DFT results

Q: What does r2SCAN+rVV10 give for the etch step Cl2(g) → Cl (near the surface, with no covalent bond to it) + Cl (on the site's own Si), with the surface's Si-Cl parted, which frees Cl, where Cl isn't free, but shares its unpaired electron with Cl, 2.6 Å away (the first reaction of Cl2 near the Si-N back bond (to *N) of (*N)2(*NH)SiCl) on Si3N4(0001) (beta phase) with surface concentrations of 6.0 × 10¹⁴ Cl/cm² and 6.0 × 10¹⁴ NH/cm² (1.50 nm² cell) (remark: this method missed its lab check on barriers; a spin crossing wasn't calculated; another bond may react more easily; its electronic state is in doubt)?
A: The energy barrier from the adsorbed state is 3.13 eV, the TS energy relative to separated reactants is 2.92 eV, the energy barrier for the back reaction is 1.05 eV and the overall activation barrier (maximum energy increase from any state to a subsequent one) is 3.13 eV.

Task: estimate the HSE06-D3(BJ)//r2SCAN+rVV10 result for the reaction O-H* + CoCl2(tmeda) → O-CoCl(tmeda)* + HCl (first ligand exchange; tmeda = tetramethylethylenediamine) on α-cristobalite SiO2(101) with 4.9 single Si-OH groups per nm² (1.63 nm² cell) (remark: r2SCAN+rVV10 missed its lab check on barriers; the saddle may be that of another motion).
Answer: energy barrier measured from the adsorbed state 1.13 eV, transition state energy with respect to the isolated reactants -0.19 eV, E_b,rev referenced to the adsorbed products 0.09 eV and E_a,overall incl. desorption (largest energy increase from any state to a later one) 1.17 eV

Q: What does HSE06-D3(BJ)//r2SCAN+rVV10 give for the etch step (*Ge)GeF3 + F(g) → *Ge• + GeF4(g) (F• breaking the last Ge-Ge back bond) on Ge(111), with one H on each top Ge atom (1.25 nm² cell) (remark: this method missed its lab check on barriers; a barrierless path may exist; a lower path may exist; any barrier to the etchant's arrival is left out; its electronic state is in doubt; no saddle was found; semilocal DFT tends to lower or remove radicals' barriers)?
A: The activation barrier relative to the initial state is 0.76 eV.

Q: What does RPBE//r2SCAN+rVV10 give for the ligand transfer O* + CF4 → O-CF3* + F*, which hands F to a top Ti atom (originally bonded to 5 O) on bare anatase TiO2(101) (1.55 nm² cell) (remark: not checked against measurements)?
A: The energy barrier from the adsorbed state is 2.52 eV, the TS energy relative to separated reactants is 2.70 eV, the energy barrier for the back reaction is 3.10 eV and the overall activation barrier (maximum energy increase from any state to a subsequent one) is 2.70 eV.

Q: What does RPBE//r2SCAN+rVV10 give for the reaction SiCl2(g) + Cl* → SiCl3* (insertion in a surface bond) at a surface Si atom on Si(001)-(2×1)-Cl surface, one C atom located just below the surface reaction site (2.36 nm² cell) (remark: not checked against measurements)?
A: The activation barrier, largest rise from a minimum to a saddle is 0.99 eV, the transition state energy with respect to the isolated reactants is 1.16 eV and the activation energy of the reverse step, largest rise from a minimum to a saddle is 1.18 eV.

Task: estimate the HSE06-D3(BJ)//r2SCAN+rVV10 result for the reaction SiH4(g) → SiH3* + H* (dissociative adsorption) at two top atoms that face each other across a trough (bare Si and bare Si) on H/Si(110) surface, H-covered everywhere but the reaction site (1.25 nm² cell) (remark: r2SCAN+rVV10 missed its lab check on barriers; a barrierless path may exist).
Answer: energy barrier measured from the adsorbed state 0.12 eV, transition state energy with respect to the isolated reactants -0.16 eV, activation energy for the back reaction 2.35 eV and effective energy barrier (largest climb from any state to any later state on the path) 0.12 eV

Q: What does RPBE//r2SCAN+rVV10 give for the reaction Al(CH3)3(g) → Al(CH3)2* + CH3* (dissociative adsorption; Al(CH3)2 goes to the N atom and CH3 to the In atom) at two bonded surface atoms (bare In and bare N) on InN(11-20) clean surface (1.40 nm² cell) (remark: r2SCAN+rVV10 missed its lab check on barriers; the saddle covers only part of the step; the saddle may be that of another motion)?
A: The energy barrier measured from the adsorbed state is 0.31 eV, the transition state energy with respect to the isolated reactants is -0.87 eV and the activation energy for the back reaction is 0.30 eV.

Q: What does rev-vdW-DF2//r2SCAN+rVV10 give for the etch step (*Ge)(*Si)(*SiH)Ge(OH) + H2O(g) + H2O(g) → (*Si)(*SiH)Ge(OH)2 + *GeH + H2O(g) (H2O breaking the Ge-Ge back bond, with a second H2O as the proton's relay) on (2×1)-reconstructed Si0.5Ge0.5(100) surface with each dimer atom terminated by one hydrogen atom (at the Ge that starts bonded to O at 1.81, Si at 2.40, Si at 2.47 and Ge at 2.45 Å, whose 2.45 Å bond breaks, 1.22 nm² cell) (remark: r2SCAN+rVV10 missed its lab check on barriers; one random arrangement of the alloy)?
A: The activation energy E_a with respect to the adsorbed reactant state is 1.93 eV, the barrier height relative to the separated reactants is 1.02 eV and the reverse activation barrier with respect to the adsorbed final state is 0.89 eV.